Computed values

Task: estimate the HISS result for V3Mo3Sb2 [R32].
Answer: electronic DOS in a window of about ±0.4 eV centered on the Fermi energy 0.468 states/eV per atom

Task: estimate the DFT-PBEsol result for As_Bi in BiGaPt5 [#123] (1 out of 4).
Answer: electronic DOS in a window of about ±0.4 eV centered on the Fermi energy 0.372 states/eV per atom

Q: What does DFT-HSE06 give for V_La^0 (site 4 of 5) in InY3La12 [#123] (supercell of 32 atoms)?
A: The electronic DOS in a window of about ±0.4 eV centered on the Fermi energy is 1.127 states/eV per atom.

Task: estimate the DFT (LDA) result for L12 Rh3Nb (remark: doubtful: the average over energy may be far from the value at the Fermi level itself, and can even change the other way).
Answer: electronic DOS in a window of about ±0.4 eV centered on the Fermi energy 0.592 states/eV per atom